Calculated properties

Au2CuIn [I4/mmm], (100) surface, 6.3 Å film by PET-OMAD-S (machine-learned potential) → surface formation energy 0.96 J m-2
CsPdCl3 [Ibam] by HSE06 hybrid DFT → volume per atom 33.7 Å3/atom
AgCuIn4 [Fmmm], neutral Cu vacancy defect (VCu), 24-atom supercell, referenced to the pure elements by r2SCAN meta-GGA → formation enthalpy 0.36 eV
Hf6Fe5Co [Immm] by r2SCAN meta-GGA → net magnetic moment μ 0.14 μB per atom